Simulation summary

BeCdZnS3 (P3m1)
functional: PBE
electron band mass: 0.20 m_0

rhombohedral BiFeO3 (R3c), -0.5% biaxial strain in the (0001) plane
functional: PBE
remark: doubtful
electron band mass: 8.67 m_0

Mg4SnZnO6 (P2/m), under 4 GPa
functional: PBEsol+D3(BJ)
electron band mass: 0.52 m_0

MgCd3Zn2S6 (P3m1)
functional: GLLB-SC
electron band mass: 0.21 m_0

Ga2AlN3 (Imm2), [010] axis strained by +2%, remaining dimensions unchanged
functional: PBEsol
electron band mass: 0.20 m_0

W2Se3Te, free-standing 2D crystal, both in-plane lattice constants changed by +0.8%
functional: WC
electron band mass: 0.35 m_0

CuSbTeSe (R3m)
functional: RPBE
remark: doubtful: the gap is so narrow that the bands may be inverted
electron band mass: 0.06 m_0

ScGaN2 (R-3m), lattice parameters set to ScAlN2 values
functional: LDA
electron band mass: 0.47 m_0

matlockite (PbFCl)
functional: PW91
electron band mass: 0.44 m_0

Zn2HfSnO6 (R3)
functional: PBEsol
electron band mass: 0.29 m_0

cubic barium zirconium oxide, under 9 GPa
functional: PBEsol
electron band mass: 0.48 m_0

Ca2WTeO8 (I-4)
functional: r2SCAN
electron band mass: 1.17 m_0

gamma-copper monoiodide
functional: r2SCAN
electron band mass: 0.18 m_0
expt.: electron mass = 0.3 m_e (γ, zincblende)

CsAu3O2 (P-3m1), -0.75% (10-10) biaxial strain
functional: PBE
remark: doubtful
electron band mass: 1.78 m_0

HfGeSi2O8 (P2/m)
functional: PBEsol
electron band mass: 0.57 m_0

InYN2 (R3m)
functional: PBEsol
electron band mass: 0.14 m_0